First-principles data

1. Sn3Pb2SeTe4 [C2/m]: revPBE0 mixing enthalpy with respect to C2/m Pb$_{5}$SeTe$_{4}$ and C2/m Sn$_{5}$SeTe$_{4}$ 3.619 meV atom⁻¹
2. PbSn$_{4}$SeTe$_{4}$ [Cm]: GAM (remark: doubtful: it relaxed to a cell whose proportions differ from the given one's by over 8%) mixing enthalpy with respect to C2/m Pb$_{5}$SeTe$_{4}$ and C2/m Sn$_{5}$SeTe$_{4}$ -42.65 meV atom⁻¹